DFT results

According to DFT-HSE06, TiBi2Sb (Cmc21) has a frequency of the lowest Γ-point optical mode (negative values denote imaginary frequencies) of 41.12 cm⁻¹.
At the DFT-PBEsol level, magnesium scandium sulfide thiospinel (uniaxial strain ε = +1.5% along [001]) shows a frequency of the lowest Γ-point optical mode (negative values denote imaginary frequencies) of 86.16 cm⁻¹, a ⟨ε_∞⟩ of 6.609 and a n_avg (long-wavelength limit, mean over directions) of 2.571.
At the PET-OMat-S (machine-learned potential) level, Nb1 Sb1 Ti1 (P4/nmm) shows a frequency of the lowest Γ-point optical mode (negative values denote imaginary frequencies) of 96.10 cm⁻¹.
At the PET-OMat-S (machine-learned potential) level, Ca1 Ni1 Si3 (Cmmm) shows a frequency of the lowest Γ-point optical mode (negative values denote imaginary frequencies) of 74.46 cm⁻¹.
At the MACE-MPA-0 (machine-learned potential) level, yttrium niobate (YNbO4) (I41/amd) shows a frequency of the lowest Γ-point optical mode (negative values denote imaginary frequencies) of 88.10 cm⁻¹.
At the MACE-MPA-0 (machine-learned potential) level, Cs2 Ge1 Mg1 (Cmcm) shows a frequency of the lowest Γ-point optical mode (negative values denote imaginary frequencies) of 37.50 cm⁻¹.
At the MACE-MPA-0 (machine-learned potential) level, FeGaIn (Pmmm) shows a frequency of the lowest Γ-point optical mode (negative values denote imaginary frequencies) of 85.75 cm⁻¹.
At the PET-OMat-S (machine-learned potential) level, Cd1 Ge1 Li2 Te4 (I-42m) shows a frequency of the lowest Γ-point optical mode (negative values denote imaginary frequencies) of 39.56 cm⁻¹.
At the SevenNet-0 (machine-learned potential) level, As1 Ba1 Cd1 F1 (P4/nmm) (with the lattice vectors of BaCdSbF) shows a frequency of the lowest Γ-point optical mode (negative values denote imaginary frequencies) of 28.00 cm⁻¹.
At the DFT-HSE06 level, P1 Sb2 Y3 (P-3m1) shows a frequency of the lowest Γ-point optical mode (negative values denote imaginary frequencies) of 90.25 cm⁻¹.
According to HSE06+D3, C8H10 (Pbca) (-3% biaxial strain in the (100) plane) has a frequency of the lowest Γ-point optical mode (negative values denote imaginary frequencies) of 29.40 cm⁻¹.
According to DFT-PBEsol, Ga5 Ru4 Zn1 (P4/mmm) has a frequency of the lowest Γ-point optical mode (negative values denote imaginary frequencies) of 47.96 cm⁻¹.